Computed values

optB86b-vdW on r2SCAN geometries predicts that a substitutional Fe impurity at the Ru site (Fe_{Ru}) in RuSi [Pm-3m, no. 221] (remark: not checked against measurements) has a heat of solution of iron (references: bulk Fe and bulk Ru) of 0.57 eV. rev-vdW-DF2 predicts that the reaction MeCpH* → (MeCp)* + H* on Hf/N-terminated HfN(100) (MeCpH: 1-methylcyclopentadiene) (remark: not checked against measurements) has an energy change of the surface reaction, each species adsorbed on its own of -0.62 eV. rev-vdW-DF2 predicts that the reaction Ni(CH2CHCH)(Cp)* → Ni(Cp)* + CH2CHCH* on Al-terminated NiAl(100) (remark: an earlier saddle may be higher) has a TS Ni···C distance (bond cleavage) of 2.61 Å, a transition-state imaginary-mode wavenumber with immobile slab atoms, sign dropped of 208 cm⁻¹, a total net Bader charge of the adsorbed species in the TS geometry of -4.33 e and a zero-point energy correction to the forward activation energy of -0.07 eV. r2SCAN+rVV10 gives the etch step *Hf + *OH + HCl(g) → *Hf-Cl + H2O(g) (HCl turning OH into H2O) on a-HfO2 surface, OH coverage 6.7 nm⁻² (1.19 nm² cell) (remark: one patch of a glass that a learned potential made; the saddle covers only a later part of the step) a Bader charge of the reacting O at the TS of -1.28 e, a Bader charge of the reacting Cl at the TS of -0.73 e and a Bader charge of the reacting H at the TS of 0.60 e. HISS gives interstitial O near the interface of amorphous Al2O3 on amorphous InGa3Zn2O8 (0.2 Å into the amorphous InGa3Zn2O8 from interface 1, bonded to 1 O at charge +2, bonded to 2 Ga + 2 Zn at charge -2) (remark: one site in one model; a metastable level in HSE06; the glass itself may hold the carrier; the defect moves or rebonds away from this site; its depth differs with its charge; the same calculation in HSE06 missed its lab check) a 0/-1 trap level above the valence band edge of amorphous InGa3Zn2O8 of 2.84 eV. r2SCAN+rVV10 gives polar orthorhombic (Pca21) HfO2 with S on 6.25% of the anion sites (stress-free, Hf32O60S4 cell, lowest unconstrained path found for polarization reversal in 32 formula units) a volume per cation at the transition state of 34.27 Å3 and a calculated bandgap energy (at the transition state) of 3.27 eV. HISS gives a substitutional Cr impurity at the B site (Cr_{B}) in cubic BAs [F-43m, no. 216] (net spin 2 μB at charge +1 and 3 μB at charge 0) (remark: may be a broken-symmetry spin state; such values missed their lab check) a classical (Franck-Condon) emission energy for radiative electron capture at charge +1 of 1.64 eV, an E_abs for electron photoemission to the conduction band from q = 0 (vertical) of 2.03 eV, a vertical emission energy for radiative capture of a hole by the defect in charge state 0 of 0.12 eV and a vertical valence-band-to-defect transition energy, initial charge +1 of 0.51 eV. RPBE ΔSCF on r2SCAN+rVV10 geometries predicts that a C atom (bonded to H, O and 2 C) of intact adsorbed AlMe2(OiPr) on bare Al(111) (coverage 0.91 per nm²) (remark: its lab check passed, but had no case like this) has a C 1s BE (vs. E_F, one-point calibration to experiment) of 286.66 eV. HSE06 predicts that Pt on Ti's site in rutile TiO2 [P42/mnm] (net spin 2 μB at charge +2 and 1 μB at charge +1) (remark: the spin is unsure; depends on the cell's size; such values missed their lab check) has an E_rel (q = +2, from the q = +1 geometry) of 0.72 eV, a Huang–Rhys factor on the q = +2 potential energy surface, starting from the q = +1 structure of 18, an accepting-mode phonon energy ħΩ for charge state +2, along the +2/+1 configuration coordinate of 31 meV, an E_rel (q = +1, from the q = +2 geometry) of 0.95 eV, a Huang–Rhys factor on the q = +1 potential energy surface, starting from the q = +2 structure of 23 and an accepting-mode phonon energy ħΩ for charge state +1, along the +2/+1 configuration coordinate of 34 meV. r²SCAN gives an O atom (bonded to 3 Ga; 2.92 Å from the defect) at an O vacancy (charge +2; the missing O was bonded to 3 Ga; nearest metals Ga at 1.6 Å, Ga at 2.0 Å, Ga at 2.1 Å, Ga at 3.6 Å and Ga at 3.6 Å) in amorphous Ga2O3 (remark: such values missed their lab check; a learned potential made the glass; includes a lasting rearrangement of the glass) an electric quadrupole coupling constant C_Q of the O-17 nucleus of 6.08 MHz and an electric field gradient asymmetry parameter of 0.14. DD-RSH-CAM gives a substitutional B impurity at the Te site (B_{Te}) in Bi3SbTe6 [R-3m, no. 166] (an ordered alloy, on the 3a site with 6 Bi neighbours at a mean 3.26 Å) (remark: spin-orbit coupling matters here, and is left out; a charge may not be stable; this method missed its lab check) a (1+/3−) CTL above the VBM of 0.26 eV and a (1+/3−) CTL below the CBM of 0.30 eV. rev-vdW-DF2 predicts that the band of the C-H stretch of CH3 bonded to N (the higher in wavenumber of 2 such; one mode per cell) at the reacting site after the step SiMe3(NMe2) → SiMe3* + NMe2* on Ru(0001), with a quarter layer of O in hcp hollows (2×2) (1.0 nm² cell) (remark: such values missed their lab check in r2SCAN+rVV10; the product may have lower forms) has a vibrational frequency in the harmonic approximation of 2904 cm⁻¹.